| crystal | case | functional | remark | result |
|---|---|---|---|---|
| fluorine-passivated Si(100)-2×1 surface with a single F on every dimer atom | C atom (bonded to 3 H and C; one of 3 alike) of intact adsorbed AlEt3, adsorbed at an areal density of 0.85/nm² | r²SCAN+rVV10 | at best metastable, as a reacted form is lower | bond length C-H 1.09 Å; bond length C-C 1.54 Å; height above the adsorbate-free surface's top heavy atom 2.5 Å |
| low-cristobalite SiO2 (101) facet terminated by single silanols at 4.9/nm² | C atom (in C2H6ClO3Si; bonded to 3 H and Si) of the adsorbed product of the step O-SiMe2Cl* + O3 → O-SiMeCl(OOOMe)* (earlier: SiMe2Cl2 binds at O-H and loses Cl as HCl), adsorbed at an areal density of 0.61/nm² | r²SCAN+rVV10 | the product may have lower forms | bond length C-H 1.09 Å; bond length C-Si 1.83 Å; height above the adsorbate-free surface's top heavy atom 1.6 Å |
| bare amorphous Al2O3 | C atom (in C5H7O2; bonded to H and 2 C) of reacted acetylacetone (enol) (split into C5H7O2 (on Al) and H (on O)), coverage 0.90 per nm² | r²SCAN+rVV10 | one small patch, and a learned potential made the glass; other products may be lower | bond length C-H 1.08 Å; shortest bond length C-C 1.39 Å; longest bond length C-C 1.40 Å; height above the adsorbate-free surface's top heavy atom 2.3 Å |
| clean monoclinic HfO2(-111) slab | C atom (bonded to 2 H and 2 C) of intact adsorbed EtCOOH, adsorbed at an areal density of 0.76/nm² | r²SCAN+rVV10 | at best metastable, as a reacted form is lower; a bond of the surface opens | bond length C-H 1.09 Å; shortest bond length C-C 1.51 Å; longest bond length C-C 1.52 Å; height above the adsorbate-free surface's top heavy atom 2.4 Å |
| O-precovered Ru(0001) (0.25 ML, hcp sites, 2×2) | C atom (bonded to H and 2 C) of intact adsorbed 2,2,6,6-tetramethyl-3,5-heptanedione (enol), adsorbed at an areal density of 0.57/nm² | r²SCAN+rVV10 | - | bond length C-H 1.08 Å; shortest bond length C-C 1.38 Å; longest bond length C-C 1.42 Å; height above the adsorbate-free surface's top heavy atom 3.0 Å |
| Co(0001) (clean surface) | C atom (in C2H5; bonded to 2 H and C, and to 3 Co of the surface; one of 2 alike) of the adsorbed product of the step ZnEt* → Zn* + Et* (earlier: ZnEt2 dissociates at its bond to Et), adsorbed at an areal density of 1.19/nm² | r²SCAN+rVV10 | the product may have lower forms | bond length C-H 1.12 Å; bond length C-C 1.54 Å; shortest bond length C-Co (to the surface) 2.20 Å; longest bond length C-Co (to the surface) 2.22 Å; height above the adsorbate-free surface's top heavy atom 1.7 Å |
| TiN(111), with a full layer of O in the places of the next N, and H on one O in three | C atom (in C12H35HfN4; bonded to 3 H and C; one of 4 alike) of reacted Hf(NEtMe)4 (turned into C12H35HfN4 (with H3 from the slab, on O)), coverage 0.62 per nm² | r²SCAN+rVV10 | an idealized termination; other products may be lower | bond length C-H 1.09 Å; bond length C-C 1.51 Å; height above the adsorbate-free surface's top heavy atom 3.0 Å |
| W(110) (clean surface) | C atom (in C5H13O2Si; bonded to 2 H and 2 C) of reacted Si(nPr)(OMe)3 (split into C5H13O2Si (on W) and CH3O (on W)), adsorbed at an areal density of 0.67/nm² | r²SCAN+rVV10 | other products may be lower | bond length C-H 1.10 Å; shortest bond length C-C 1.52 Å; longest bond length C-C 1.53 Å; height above the adsorbate-free surface's top heavy atom 4.1 Å |